Simulation summary

| compound | space group | case | method | result |
|---|---|---|---|---|
| rock-salt PbSe | Fm-3m | Ca substituting for Pb, 1 in 16 | r2SCAN meta-GGA | cell length a 6.167 Å; average distance from the dopant site to its 6 nearest neighbors 3.018 Å; relative change in volume per atom -0.540 % |
| Zn₂Hg₃Te₅ | Cm | - | r2SCAN meta-GGA | cell length a 7.833 Å; b-axis lattice constant 22.52 Å; c-axis lattice parameter 4.500 Å |
| MoSi2-type PdTi₂ | I4/mmm | point defect Cd(Ti), 1 in 18 | r2SCAN meta-GGA | cell length a 3.096 Å; c-axis lattice parameter 10.05 Å; average distance from the dopant site to its 14 nearest neighbors 2.981 Å; relative change in volume per atom 0.809 % |
| 15R-SiC | R3m | Pt substituting for Si (site 4 of 5), 1 in 35 | r2SCAN meta-GGA | cell length a 3.086 Å; c-axis lattice parameter 37.95 Å; average distance from the dopant site to its 4 nearest neighbors 2.064 Å; relative change in volume per atom 0.982 % |
| W₃TaS₅Se₃ | Cm | - | r2SCAN+D3(BJ) | cell length a 25.72 Å; b-axis lattice constant 3.258 Å; c-axis lattice parameter 5.643 Å |
| scrutinyite-type SnO₂ | - | point defect Pd(Sn), 1 in 8 | r2SCAN meta-GGA | cell length a 4.698 Å; b-axis lattice constant 5.718 Å; c-axis lattice parameter 5.229 Å; average distance from the dopant site to its 6 nearest neighbors 2.017 Å; relative change in volume per atom -1.337 % |
| PtIr₉W₂ | P4/mmm | - | r2SCAN meta-GGA | cell length a 3.874 Å; c-axis lattice parameter 11.60 Å |
| Bi₂Au₃KRb₂ | R-3m | point defect Se(Bi), 1 in 8 | r2SCAN meta-GGA | cell length a 6.538 Å; c-axis lattice parameter 22.22 Å; average distance from the dopant site to its 3 nearest neighbors 2.899 Å; relative change in volume per atom 0.682 % |
| BaPdCuSb2 | P4/nmm | - | r2SCAN meta-GGA | cell length a 4.713 Å; c-axis lattice parameter 10.88 Å; density 7.571 g/cc; average nearest-neighbour interatomic distance 2.875 Å; smallest interatomic separation 2.712 Å |
| Zr₃GeO₈ | I-42m | point defect Co(Ge), 1 in 4 | HSE06 hybrid DFT | cell length a 5.004 Å; c-axis lattice parameter 10.46 Å; average distance from the dopant site to its 4 nearest neighbors 1.799 Å; relative change in volume per atom 0.174 % |
| Pd₃PtSr₂ | R-3m | - | r2SCAN meta-GGA | cell length a 5.554 Å; c-axis lattice parameter 13.55 Å |
| Ga₂La | Fd-3m | point defect Pb(Ga), 3.12% Pb | r2SCAN meta-GGA | cell length a 8.081 Å; average distance from the dopant site to its 6 nearest neighbors 2.990 Å; relative change in volume per atom 1.558 % |